{"formula": "α-quartz silica", "sg": "P3₂21, trigonal", "case": "P_{Si}-Hᵢ associate, charge -1, spin 1/2, about C1 symmetry, nucleus: O with 2 Si at 1.61 Å, 3.78 Å from the atom with the most spin", "xc": "PBEsol on HSE06 geometries", "remark": "this charge is never the stable one", "¹⁷O isotropic hyperfine coupling constant [MHz]": -7.93, "anisotropic ¹⁷O hyperfine coupling constant b (A∥ = a + 2b) [MHz]": -0.53, "quadrupolar coupling constant χ of oxygen-17 [MHz]": -5.19, "integrated spin magnetization in the atom's Voronoi volume [electrons]": 0.016}